Computed values

## orthorhombic O8 Ti3 Zr1 (space group Amm2)
SevenNet-l3i5 (machine-learned potential) results
average volume per atom: 13.1 A^3/atom

## trigonal O3 Sn1 Zn2 (space group P3m1)
MACE-MPA-0 (machine-learned potential) results
E_f: -1.36 eV per atom